Simulation summary

r2SCAN molecular dynamics predicts that the recoil ejection of TiCl from the surface of initially bare TiN(100), with N replaced by 3 Cl at 2.8 per nm² (outward normal kick, whole TiCl moiety with shared ligands, anchored by 1 Ti-N, 3 Ti-Cl and 1 Cl-Ti bonds, Ti 0.48 Å below the highest atom, 0.71 nm² cell, 0 K) (remark: not checked against measurements; the threshold for a recoil of one of its atoms alone could be quite different) has a recoil energy threshold of 10.3 eV and a ratio of the recoil energy threshold to the removal energy with atoms held fixed of 1.33. r2SCAN molecular dynamics predicts that the recoil ejection of O from the surface of O-modified Al(110) (4.4 O nm⁻² added to the bare surface) (PKA: outermost O with 2 O–Al bonds to the surface, direction: outward normal, cell: 0.90 nm², temperature: 0 K) (remark: this method missed its lab check on differences between elements' cohesive energies) has a recoil energy threshold of 10.4 eV and a ratio of the recoil energy threshold to the removal energy with atoms held fixed of 1.22. r2SCAN molecular dynamics gives the recoil ejection of H from the surface of silicon (100) (clean p(2×2) asymmetric-dimer starting surface, HCl uptake 5.1 nm⁻²) (H recoil perpendicular to and away from the surface, site 0.81 Å below the outermost atom, 1 H–Si surface bond, cell area 1.18 nm², 0 K) (remark: this method missed its lab check on differences between elements' cohesive energies) a recoil energy threshold of 3.83 eV and a ratio of the recoil energy threshold to the removal energy with atoms held fixed of 1.06.